DFT results

Hf3Ru3SiP2 [P-62m]; r2SCAN meta-GGA; V_zz(Hf): -12.6 ×10²¹ V/m²; η of the EFG at Hf: 0.36; magnitude of e²qQ/h at the Hf site: 1030 MHz; maximum hafnium nuclear quadrupole resonance (NQR) frequency: 218 MHz; V_zz(Ru): -4.47 ×10²¹ V/m²; η of the EFG at Ru: 0.39
double perovskite Sr2CoTeO6; r2SCAN+U; K_0: 139 GPa
ZrNb2Co [P2_1/m]; r2SCAN meta-GGA; unscreened Drude plasma energy: 3.69 eV; minimum unscreened plasma energy over polarizations: 2.80 eV; first (lowest) plasmon energy: 18.52 eV; Q_LSP (−ε′/ε″) at 633 nm: 0.18; solar absorptance at zero transmittance: 36 %; luminous transmittance of a 10 nm thick film: 16 %
C13H10Cl5NO [P-1]; r2SCAN+rVV10; magnitude of e²qQ/h at the N site: 3.79 MHz; maximum nitrogen nuclear quadrupole resonance (NQR) frequency: 3.04 MHz
Mn3FeIr4 [Pmmm]; r2SCAN meta-GGA; magnitude of the spin contribution to the manganese magnetic moment in the presence of SOC: 3.44 μ_B; magnitude of the spin contribution to the iron magnetic moment in the presence of SOC: 3.15 μ_B; net spin moment with SOC: 0.44 μB per formula unit
Rb2CaMnI6 [R-3]; r2SCAN+U+rVV10 shifted to the HSE06 gap; threshold energy for direct absorption of 1 per micrometer: 4.31 eV; computed blueshift of the absorption onset from the bandgap: 0.12 eV; threshold energy for direct absorption of 10 per micrometer: 4.50 eV; direct optical absorption coefficient α at λ = 589 nm: 0.00 per μm; ideal solar cell efficiency for a 0.5 μm thick absorber with direct absorption only: 0.0 %
LiSrGdSe3 [C2/m]; r2SCAN+rVV10 shifted to the HSE06 gap; computed blueshift of the absorption onset from the bandgap: 0.53 eV; threshold energy for direct absorption of 10 per micrometer: 3.21 eV; direct optical absorption coefficient α at λ = 589 nm: 0.00 per μm; ideal solar cell efficiency for a 0.5 μm thick absorber with direct absorption only: 8.3 %
C4H10O6Zn [C2/c]; r2SCAN+rVV10; density of states effective mass for electrons: 7.7 m_e; effective conduction band density of states (300 K): 5.4e+20 per cm³; energy separation between the two lowest conduction bands: 0.00 eV; hole mass: 16 m_e; hole DOS mass m_dh: 23 m_e; N_v at room temperature: 2.7e+21 per cm³